First-principles data

- FePd9Ag2 intermetallic [P4/mmm], Au_{Ag}, 1 in every 4 substituted: mBEEF (remark: doubtful: it includes the strain energy of another functional's geometry) substitutional energy -0.27 eV
- TiPdAu6 intermetallic [C2/m], Cd_{Pd}, 1 in every 4 substituted: DFT (PBEsol) substitutional energy -0.24 eV
- LaTaGe [P4/nmm], Ga substituting for Ge, 1 in 8: PET-MAD-S 1.6 (machine-learned potential) substitutional energy 0.66 eV
- KSnFI2 [P2_1/m], Br_{I} (5-fold site), 1 in every 12 substituted: DFT-LDA (remark: doubtful: it includes the strain energy of another functional's geometry) substitutional energy -0.39 eV
- TiMoSe3Te [P3m1], As_{Se} (site 2 of 3), 1 in every 12 substituted: MACE-MPA-0 (machine-learned potential) (remark: doubtful: it includes the strain energy of another functional's geometry) substitutional energy 1.30 eV
- LiIO3 [P3], Cd_{Li}, 1 in every 6 substituted: DFT (PBEsol) substitutional energy 3.84 eV
- γ-TeO2, Se_{O} (next to 1 Te), 1 in every 16 substituted: DFT (PBEsol) substitutional energy 2.41 eV
- TlAu3O6 [C2/m], Mn substituting for Au (site 2 of 2), 1 in 9: r2SCAN meta-GGA (remark: doubtful: it includes the strain energy of another functional's geometry) substitutional energy -4.19 eV
- Cd4Zn4S7Te [Pm], Al_{Zn} (site 1 of 4), 1 in every 8 substituted: PET-OMAD-S (machine-learned potential) substitutional energy -0.20 eV
- MgLa4Zn [P4/mmm], Sn substituting for Mg, 1 in 4: rev-vdW-DF2 (remark: doubtful: it relaxed to a cell whose proportions differ from the given one's by over 8%) substitutional energy -1.19 eV
- double perovskite Ba2YSbO6 [Fm-3m], Ti_{Y}, 1 in every 4 substituted: r2SCAN meta-GGA substitutional energy 2.56 eV
- BaPtBi intermetallic [P-6m2], Cs_{Ba}, 1 in every 8 substituted: DFT (PBEsol) substitutional energy 2.01 eV